## LaPt2Sc (space group Amm2)
PET-MAD-S 1.6 (machine-learned potential) results
compression modulus: 96 GPa

## Mo8Si3Ge (space group P422)
r²SCAN results
average volume per atom: 14.6 Å3/atom